{"formula": "Ti₄ScN₆", "sg": "Cmcm", "xc": "r2SCAN meta-GGA", "density [g/cm³]": 4.80, "energy above competing phases [meV/atom]": 4, "cohesive energy [eV/atom]": 6.51, "states at Fermi level [per eV per atom]": 0.15}
{"formula": "Na8Tl7PbNi8F48", "sg": "P3", "xc": "r2SCAN meta-GGA", "remark": "the magnetic order is undecided", "largest atomic moment [μB]": 1.80, "magnetisation [T]": 0.01, "lead of parallel spins over the best other order [meV per magnetic atom]": 0.0}
{"formula": "Ru₂LiO₆", "sg": "P4₂/mnm", "case": "neutral V_O", "xc": "r2SCAN meta-GGA", "change of the net moment by a vacancy [μB]": 0.10}
{"formula": "VMg₅O₆", "sg": "C2/m", "xc": "r2SCAN+U", "magnetic moment [μB/atom]": 0.0}
{"formula": "pyrochlore Mo₂Y₂O₇", "xc": "r2SCAN meta-GGA", "magnetic moment [μB/atom]": 0.4}
{"formula": "Ta7V6", "sg": "R-3m", "xc": "r2SCAN meta-GGA", "shear modulus [GPa]": 51, "Young's modulus [GPa]": 142}
{"formula": "HgLi₂SiO₄", "sg": "Pmn2₁", "xc": "r2SCAN meta-GGA", "density [g/cm³]": 5.70, "energy above competing phases [meV/atom]": 13, "cohesive energy [eV/atom]": 4.59}
{"formula": "Ga₇Pt₄Y₃", "sg": "C2/m", "case": "(100) surface plane", "xc": "r2SCAN+rVV10", "surface energy [J/m2]": 1.5}